DFT results

Within r2SCAN+rVV10, Sr+Ti co-substituted GaN in the zinc blende structure (cation site fractions: Sr 4.17%, Ti 4.17%) (zero stress, one Ga44Sr2Ti2N48 special quasirandom structure (SQS)) is found to have a volume per cation site of 23.33 Å3.
polar orthorhombic HfO2 (space group Pca2_1) with 3.12% of the cations replaced by Ca and 3.12% by W (zero external stress, single Hf30CaWO64 SQS cell, concerted ferroelectric switching by O migration across the cation layers via Pbcm) was studied in r2SCAN+rVV10, where its volume per cation at the transition state equals 32.44 Å3 and its computed electronic band gap (at the transition state) equals 2.8 eV.
Within r2SCAN+rVV10, wurtzite-type AlN with antimony substituted on 4.17% of the cation sites (0 GPa, one Al46Sb2N48 quasirandom supercell, lowest of the unconstrained ferroelectric switching paths found, 48 formula units) (remark: the saddle is unconfirmed) is found to have a volume per cation at the transition state of 21.66 Å3, a c/a at the transition state of 1.615 and a computed electronic band gap (at the transition state) of 2.2 eV.
ZB BeO containing 33.3% zinc (cation basis) (zero stress, one Be32Zn16O48 special quasirandom structure (SQS)) was studied in r2SCAN+rVV10, where its volume per cation site equals 16.49 Å3.
Within r2SCAN+rVV10, orthorhombic antipolar ZrO2 (space group No. 61, Pbca) containing cerium on 12.5% of its cation sites (in-plane cell vectors of the polar phase's (111) plane scaled by 0% biaxial strain, own orientation of lowest energy, one special quasi-random Zr28Ce4O64 cell) is found to have a volume per cation site of 34.74 Å3 and an average in-plane stress (positive = tensile, negative = compressive) of 1.2 GPa.
wurtzite Al0.75Sc0.25N co-doped with Zn (8.33% of cation sites) and Zr (8.33% of cation sites) (stress-free, one Al28Sc12Zr4Zn4N48 SQS, homogeneous ferroelectric reversal along the path through the layered-hexagonal nonpolar reference) was studied in r2SCAN+rVV10, where its volume per cation at the transition state equals 22.44 Å3, its c/a at the transition state equals 1.277 and its computed electronic band gap (at the transition state) equals 1.6 eV.
Within r2SCAN+rVV10, polar orthorhombic (Pca21) Hf0.5Zr0.5O2 with N on 3.12% of the anion sites and F on 3.12% of the anion sites (stress-free, one quasi-random Hf16Zr16O60N2F2 cell) is found to have a volume per cation site of 33.65 Å3 and a d_polar, anion average, referenced to fluorite sites of 0.281 Å.
Within r2SCAN+rVV10, charge-compensated Na-doped tetragonal Hf0.5Zr0.5O2 (P42/nmc) with Na on 6.25% of cation sites and vacancies on 4.69% of O sites (zero stress, one Hf15Zr15Na2O61 special quasirandom structure (SQS)) (remark: the tetragonal cell is distorted, and is tetragonal only on average) is found to have a volume per cation site of 33.23 Å3.
wurtzite AlN with Zn on 16.7% of the cation sites and Hf on 16.7% of the cation sites ((0001) film at -1% biaxial strain, one quasi-random Al32Zn8Hf8N48 cell, lowest unconstrained path found for polarization reversal in 48 formula units) was studied in r2SCAN+rVV10, where its volume per cation at the transition state equals 22.61 Å3, its c/a at the transition state equals 1.621 and its computed electronic band gap (at the transition state) equals 2.3 eV.
polar orthorhombic (Pca21) Hf0.5Zr0.5O2 with Sr on 3.12% of the cation sites and W on 3.12% of the cation sites (stress-free, one quasi-random Hf15Zr15SrWO64 cell, uniform polarization reversal with oxygen crossing the cation planes, through Pbcm) was studied in r2SCAN+rVV10, where its volume per cation at the transition state equals 33.00 Å3 and its computed electronic band gap (at the transition state) equals 2.8 eV.
antipolar orthorhombic (Pbca) ZrO2 with Ga on 6.25% of the cation sites and compensating vacancies on 1.56% of the O sites (clamped to the polar phase's (001) plane at +1% biaxial strain, in its own lowest orientation, one quasi-random Zr30Ga2O63 cell) was studied in r2SCAN+rVV10, where its volume per cation site equals 33.77 Å3 and its average in-plane stress (positive = tensile, negative = compressive) equals 3.5 GPa.
Within r2SCAN+rVV10, Be/Ge co-doped rocksalt AlN with 8.33% Be and 8.33% Ge on the cation sites (zero stress, one Al40Be4Ge4N48 special quasirandom structure (SQS)) is found to have a volume per cation site of 16.42 Å3.
polar orthorhombic (Pca21) ZrO2 with Ba on 6.25% of the cation sites and compensating vacancies on 3.12% of the O sites ((111) film at +2% biaxial strain, one quasi-random Zr30Ba2O62 cell, uniform polarization reversal with oxygen crossing the cation planes, through Pbcm) was studied in r2SCAN+rVV10 (remark: the polar phase is strongly distorted), where its volume per cation at the transition state equals 34.88 Å3 and its computed electronic band gap (at the transition state) equals 3.8 eV.
GaN, layered hexagonal, buckling suppressed by constraint, In dopant on 8.33% of cation sites (epitaxial constraint: wurtzite-phase (0001), biaxial strain +2%, single quasirandom configuration, Ga44In4N48) was studied in r2SCAN+rVV10, where its volume per cation site equals 22.72 Å3, its lattice parameter ratio c/a equals 1.499 and its average in-plane stress (positive = tensile, negative = compressive) equals -8.3 GPa.
Within r2SCAN+rVV10, rock salt Al0.67Sc0.33N with As on 4.17% of the anion sites (zero stress, one Al32Sc16N46As2 special quasirandom structure (SQS)) is found to have a volume per cation site of 19.70 Å3.
gadolinium-doped HfO2, antipolar orthorhombic phase (Pbca), 6.25% of cation sites doped, 1.56% of oxygen sites vacant as compensation (in-plane cell vectors of the polar phase's (111) plane scaled by -1% biaxial strain, own orientation of lowest energy, one special quasi-random Hf30Gd2O63 cell) was studied in r2SCAN+rVV10, where its volume per cation site equals 33.07 Å3 and its average in-plane stress (positive = tensile, negative = compressive) equals -3.6 GPa.